DFT results

Q: What does HSE06+D3(BJ) give for interstitial H near the interface of amorphous Al2O3 on SnO(001) (0.4 Å into the amorphous Al2O3 from interface 1, bonded to 1 O at charge +1, bonded to 1 Sn at charge -1) (remark: one site in one model; one charge is only metastable; its depth differs with its charge; this method missed its lab check)?
A: The thermodynamic charge transition level ε(+1/-1) referenced to the SnO valence band maximum is 0.74 eV, the E_CBM(SnO) − ε(+1/-1) is -0.49 eV, the +1/-1 CTL referenced to the VBM of amorphous Al2O3 is 3.73 eV and the EC − Et (+1/-1, a-Al2O3) is 1.71 eV.